Simulation summary

Formula	Case	Theory	Remark	Hf 4f7/2 core-level shift with respect to the substrate line [eV]
hydroxyl-terminated monoclinic HfO2 (-111) (terminal OH: 2.3 nm⁻², bridging OH: 2.3 nm⁻², H2O: 2.3 nm⁻²)	surface Hf atom (bonded to 6 O, and to N of the adsorbate; 1.9 Å below the adsorbate-free surface's top heavy atom) beside intact adsorbed Hf(NEtMe)4, θ = 0.76 nm⁻²	HSE06 ΔSCF on r2SCAN+rVV10 geometries	its lab check passed, but had no case like this; at best metastable, as a reacted form is lower; a bond of the surface opens; less sure for a transition metal in a compound	0.15